Simulation summary

* CaRhN [#131], Ga substituting for Rh (Ga_Rh), 1 in 8: DFT-PBEsol near-Fermi-level density of states (DOS, window half-width ≈ 0.4 eV) 0.441 states/eV per atom
* Ta2MoPt [P4/mmm]: OFR2 near-Fermi-level density of states (DOS, window half-width ≈ 0.4 eV) 0.798 states/eV per atom
* Fe2Pt9Zn [#123]: DFT-r2SCAN near-Fermi-level density of states (DOS, window half-width ≈ 0.4 eV) 0.681 states/eV per atom, spin polarization near the Fermi level -3.66 %, highest spin magnetic moment among all atomic sites 3.584 μ_B
* Au [#12], Pt substitutional (Pt_Au) (site 2 of 2), 1 in 27: HSE03 (remark: doubtful) near-Fermi-level density of states (DOS, window half-width ≈ 0.4 eV) 0.208 states/eV per atom